Calculated properties

orthorhombic ZrO2 in Pca21, orthorhombic, (100) facet, 10.6 Å film by PBE -> mean nearest-neighbor separation 2.018 angstrom, z_max − z_min of the slab's atomic positions 10.24 angstrom, min. internuclear distance 1.976 angstrom
TiMo3CN3 in P3m1 by PET-MAD-S 1.6 (machine-learned potential) -> formation enthalpy -0.68 eV atom⁻¹
trigonal GaIn3N4 in P3m1, trigonal, neutral N vacancy (site 2 of 4), 32-atom cell, from the pure elements by PBE+D3(BJ) (remark: doubtful: it includes the strain energy of another functional's geometry) -> formation energy E_f 1.68 eV
L12 Pt3Ni in Pm-3m, cubic by MEAM (force field) -> bulk modulus B 263 GPa
cubic ScN by PW91 (remark: doubtful: it includes the strain energy of another functional's geometry) -> formation enthalpy -2.23 eV atom⁻¹ [experiment: formation enthalpy = -284.5 kJ/mol (single crystal, 298 K)]
tetragonal NbTiO4 in I-4m2, tetragonal, (100) facet, 5.9 Å film by revPBE (remark: doubtful: it includes the strain energy of another functional's geometry) -> surface energy 0.57 J/m^2
rhombohedral FeF3 in R-3c by r2SCAN (remark: not the ground state) -> largest local magnetic moment (spin contribution) 4.328 Bohr magnetons [experiment: ordered moment = 4.45 μB (rhombohedral, for Fe, neutron diffraction)]
normal spinel Zn2SnO4 in Fd-3m by r²SCAN+D3(BJ)-ATM -> modulus of rigidity (Hill average) 53.79 GPa, E_Hill 146.6 GPa, elastic stiffness c11 215.1 GPa, elastic stiffness c12 158.7 GPa, elastic stiffness c44 82.78 GPa, isotropic Poisson ratio (VRH) 0.362